Simulation summary

crystal, space group, case, method, computed energy gap [eV]
TaWCr2P4, Amm2, at 3 GPa, DFT (LDA), 0.00
Al1 Ga1 In1 P3, "Cm, No. 8", -, HSE06@PBE, 2.21
Al1 La1 S3, "I-4m2, No. 119", -, DFT-PBEsol, 0.38
LiAg7O4, C2/m, -, DFT-PBE, 0.54